At the LAK on r2SCAN geometries level, an In atom (neighbours O at 2.08, 2.13, 2.14, 2.25, 2.27 and 2.36 Å; nearest metal Ga at 2.79 Å; 4.49 Å from the defect) at an O vacancy (charge +1; the missing O was bonded to 2 In and 2 Zn; nearest metals In at 1.9 Å, In at 2.2 Å, Zn at 2.4 Å, Zn at 3.1 Å and Zn at 3.6 Å) in low-density a-InGaZnO$_4$ (ρ = 5.53 g/cm³) (remark: a learned potential made the glass; this form is never the stable one in HSE06) shows a s-projected atomic spin population (PAW sphere) of 0.003 electrons, an atomic p spin population (PAW sphere) of 0.000 electrons and an atomic d spin population ρ$_d$ within the PAW radius of 0.001 electrons. At the HSE06 on r2SCAN geometries level, a Ga atom (neighbours O at 1.83, 1.84 and 1.88 Å; nearest metal Ga at 2.78 Å; 1.69 Å from the defect) with the most spin in its sphere at an O vacancy (charge +1; the missing O was bonded to 2 Ga and 1 Zn; nearest metals Ga at 1.7 Å, Ga at 1.8 Å, Zn at 2.6 Å, Zn at 3.2 Å and Ga at 3.3 Å) in a-In–Ga–Zn–O with cation ratio In:Ga:Zn = 1:3:6 (remark: a learned potential made the glass; this form is never the stable one in HSE06) shows a s-projected atomic spin population (PAW sphere) of 0.047 electrons, an atomic p spin population (PAW sphere) of 0.088 electrons and an atomic d spin population ρ$_d$ within the PAW radius of 0.016 electrons. According to LAK on r2SCAN geometries, an O atom (neighbours Ga at 1.80 Å (which has 4 O), Ga at 1.81 Å (5 O), Ga at 1.89 Å (4 O); 2.72 Å from the defect) at an O vacancy (charge +1; the missing O was bonded to 3 Ga; nearest metals Ga at 1.7 Å, Ga at 1.9 Å, Ga at 2.4 Å, Ga at 3.3 Å and Ga at 3.6 Å) in Ga$_2$O$_3$ in the amorphous phase (remark: a learned potential made the glass; this form is never the stable one in HSE06) has a s-projected atomic spin population (PAW sphere) of 0.007 electrons and an atomic p spin population (PAW sphere) of 0.040 electrons.